DFT results

At the r2SCAN+U level, Zn2NiSeO6 [C2/c] (at 300 K) shows a frequency below which heat is carried in 100 nm grains (50%) of 74 cm-1 and a frequency below which heat is carried in 100 nm grains (90%) of 177 cm-1.
According to r2SCAN+U, trigonal Co4Nb2O9 [P-3c1, trigonal] (at 600 K) has a frequency below which heat is carried in 100 nm grains (50%) of 72 cm-1 and a frequency below which heat is carried in 100 nm grains (90%) of 204 cm-1.